| crystal | symmetry | functional | E$_{g}$^dir − E$_{g}$ (DD-r2SCANH) [eV] |
|---|---|---|---|
| ZnAl$_{2}$S$_{4}$ (zinc aluminum sulfide) | No. 82 | DD-r2SCANH with spin-orbit coupling | 0.03 |
| La$_{2}$Ti$_{2}$SiO$_{9}$ | No. 12 | DD-r2SCANH with spin-orbit coupling | 0.02 |
| Mg2TiO4 | Imma | DD-r2SCANH | 0.01 |
| SrBi$_{2}$S$_{4}$ (strontium bismuth sulfide) | No. 62 | DD-r2SCANH with spin-orbit coupling | 0.00 |
| Bi$_{2}$SiO$_{5}$ | No. 36 | DD-r2SCANH with spin-orbit coupling | 0.07 |
| LiGaB$_{2}$O$_{5}$ | No. 1 | DD-r2SCANH with spin-orbit coupling | 0.21 |
| SiAsH | No. 148 | DD-r2SCANH with spin-orbit coupling | 0.35 |
| CaCl$_{2}$ (calcium chloride) | No. 61 | DD-r2SCANH | 0.00 |